Simulation summary

crystal; space group; case; theory; result
InGa2AsSb2; P3m1; -4.5% biaxial strain in the (10-10) plane; MACE-MPA-0 (machine-learned potential); "energy relative to the unstrained cell 33.27 meV/atom; mean in-plane stress, positive in tension -3.977 GPa"
LiSmS2; #166; sheared by +2.25% between the [0001] and [11-20] axes; SevenNet-0 (machine-learned potential); "energy relative to the unstrained cell 0.387 meV/atom; shear stress 0.265 GPa"
zinc-blende CdSe; -; +2% biaxial strain parallel to (110); r2SCAN; "energy relative to the unstrained cell 5.163 meV/atom; mean in-plane stress, positive in tension 1.559 GPa"
HfZrTiS6; #156; uniaxial [11-20] strain of +1.5%; rVV10; "energy relative to the unstrained cell 1.716 meV/atom; uniaxial stress, positive in tension 1.810 GPa"
In3AlP3As; Amm2; +2.4% biaxial strain in the (010) plane; SCAN+rVV10; "energy relative to the unstrained cell 11.59 meV/atom; mean in-plane stress, positive in tension 3.419 GPa"
Ra2ZrSnO6; #225; (001) in-plane biaxial strain of +2%, no out-of-plane cell relaxation; r2SCAN; "energy relative to the unstrained cell 13.16 meV/atom; mean in-plane stress, positive in tension 6.677 GPa"
Li7TaO6; R3; -0.75% biaxial strain in the (11-20) plane; SevenNet-0 (machine-learned potential); "energy relative to the unstrained cell 0.536 meV/atom; mean in-plane stress, positive in tension -1.204 GPa"
Mg2Zn2S3Se; Pm; +1.6% uniaxial strain along [010], other dimensions held; r2SCAN; "energy relative to the unstrained cell 1.743 meV/atom; uniaxial stress, positive in tension 1.571 GPa"
Ba2AlNbO6; #225; uniaxial [111] strain of -2.4%; rMS-RPBEl; "energy relative to the unstrained cell 7.521 meV/atom; uniaxial stress, positive in tension -7.528 GPa"
Hf3N4; #12; -0.75% biaxial strain parallel to (001); PBEsol; "energy relative to the unstrained cell 1.895 meV/atom; mean in-plane stress, positive in tension -3.159 GPa"
ZnTe; F-43m; +1.5% shear strain between [110] and [001]; vdW-DF3-opt2; "energy relative to the unstrained cell 0.637 meV/atom; shear stress 0.462 GPa"
ordered In0.25Al0.75P0.5As0.5; #160; (0001) in-plane biaxial strain of +2%, no out-of-plane cell relaxation; PBEsol+D3(BJ); "energy relative to the unstrained cell 10.11 meV/atom; mean in-plane stress, positive in tension 3.516 GPa"